Computed values

clean m-HfO2(001), surface Hf atom (bonded to 5 O, and to S of the adsorbate; 0.8 Å below the adsorbate-free surface's top heavy atom) beside intact adsorbed EtSH, adsorbate coverage of 0.95 per nm²; HSE06 ΔSCF on r2SCAN+rVV10 geometries (remark: its lab check passed, but had no case like this; the surface is metastable, as it has a lower form; its calibration, in a metal, may not carry over; at best metastable, as a reacted form is lower; less sure for a transition metal in a compound); Hf 4f7/2 BE (vs. E_vac of the adsorbate-free surface, one-point calibration to experiment): 22.04 eV
α-cristobalite SiO2(101) surface with 4.9 single silanol groups per nm², Hf atom (in Cl3H2Hf2O3; bonded to 2 O and 3 Cl) of the adsorbed product of the step Hf-O-H* + HfCl4 → Hf-O-HfCl3* + HCl (earlier: HfCl4 binds at O-H and loses Cl as HCl, then H2O replaces the grafted group's Cl with OH, releasing HCl (three times)), adsorbate coverage of 0.61 per nm²; r2SCAN ΔSCF on r2SCAN+rVV10 geometries (remark: its lab check passed, but had no case like this; its calibration, in a metal, may not carry over; the product may have lower forms; less sure for a transition metal in a compound); Hf 4f7/2 BE (vs. E_vac of the adsorbate-free surface, one-point calibration to experiment): 22.99 eV